Computed values

Formula & Symmetry & Case & Functional & Substitution energy E_sub [eV] \\
\hline
TiSnO₃ & P1̄ & point defect Pb(Sn), substitution level 1/6 & r2SCAN meta-GGA & -0.19 \\
ordered Sn₀.₅Si₃Ge₂.₅C & P1 & point defect P(Ge) (site 1 of 5), substitution level 1/10 & HSE06 hybrid DFT & 0.05 \\